Simulation summary

An ordered alloy with Ge on 1 of 16 Ru sites in Ru (P63/mmc) (neutral Ru15Ge cell of symmetry P-6m2) was studied in RPBE, where its mean lattice constant a (of the host's cell) equals 2.740 Å and its mean lattice constant c (of the host's cell) equals 4.320 Å.